TiN(100) (clean surface), adsorbed product of the step ZrCl4 → ZrCl3* + Cl*, θ = 0.86 nm⁻²; r²SCAN on r²SCAN+rVV10 geometries (remark: the product may have lower forms); work function with the adsorbate 3.79 eV